DFT results

Task: estimate the r²SCAN result for SnNaSb$_{2}$ (space group No. 122).
Answer: net magnetization 0.00 μ_B/atom

Q: What does HSE06 give for Al$_{17}$CuBa$_{7}$Se$_{32}$ (space group No. 1)?
A: The theoretical minimum direct band gap is 2.82 eV and the bandgap calculated with spin–orbit coupling (SOC) is 2.76 eV.

Q: What does r²SCAN give for Ni$_{3}$Ge$_{2}$ (space group No. 166)?
A: The enthalpy of formation is -0.26 eV per atom.

Task: estimate the r2SCAN+U result for Ti$_{8}$O$_{13}$ (space group No. 148).
Answer: maximum magnetic moment on an individual atom 0.63 μB, saturation magnetization 0.00 T and energy by which FM order is favored over the best competing order -7 meV per magnetic atom

Q: What does r²SCAN give for CdCu$_{4}$Th (space group No. 216)?
A: The enthalpy of formation is -0.17 eV per atom.

Q: What does GGA-PBEsol give for MgAl2Si10O24 (space group P1)?
A: The volume is 18.8 A^3/atom.

Task: estimate the r²SCAN result for IrLa$_{5}$S$_{4}$ (space group No. 87).
Answer: crystal density 6.43 g/cm³, energy relative to competing phases 16 meV atom⁻¹, cohesive energy of the solid 5.95 eV per atom and N(E$_{F}$) 0.89 per eV per atom

Q: What does r²SCAN give for the MnCoN$_{2}$(110) surface (space group No. 122) (slab: large)?
A: The hydrogen adsorption energy calculated with the r²SCAN functional is -0.91 eV, the sulfur adsorption energy calculated with the r²SCAN functional is -0.80 eV and the r2SCAN adsorption energy of H relative to that of S is -0.11 eV.

Q: What does r²SCAN give for BiAlAgY$_{4}$Ca (space group No. 69)?
A: The crystal density is 5.53 g/cm³, the cohesive energy of the solid is 3.92 eV per atom and the N(E$_{F}$) is 0.698 per eV per atom.

Task: estimate the HSE06 result for LiCuO2 (space group C2/m) (wavelength: 589).
Answer: refractive index n at 589 nm from the HSE06 band structure 2.55 and double refraction at 589 nm calculated from HSE06 hybrid-functional bands 1.296

Task: estimate the r²SCAN result for the In$_{6}$Ni$_{21}$MgN$_{7}$(02-21) surface (space group No. 148) (nonmagnetic calculation).
Answer: γ$_{surf}$ 1.62 J/m²

Q: What does HSE06 give for ZrPtBa$_{3}$Se$_{3}$S$_{3}$ (space group No. 9)?
A: The theoretical minimum direct band gap is 2.42 eV.